First-principles data

| crystal | symmetry | method | calculated Eg^dir [eV] |
|---|---|---|---|
| ordered Cs₀.₅Rb₀.₅CdP | P4mm, tetragonal | r2SCAN meta-GGA | 0.887 |